Simulation summary

At the r²SCAN level, P on B's site in BN (F-43m) (charge +1, 1 unpaired electron) shows a nearest-neighbor P–N distance (3 N atoms) of 1.65 Å, a P–N bond-stretching force constant (3 nearest N neighbours) of 22.3 eV/Å², a P–N distance (4th nearest N atom) of 1.75 Å and a spring constant along the line from phosphorus to the 4th closest nitrogen atom of 8.9 eV/Å².

According to r²SCAN, P replacing Si (P_{Si}) in beta-Si3N4 (P6_3/m, #176) (charge state +1) has a nearest-neighbor P–N distance (4 N atoms) of 1.66 Å and a P–N bond-stretching force constant (4 nearest N neighbours) of 17.5 eV/Å².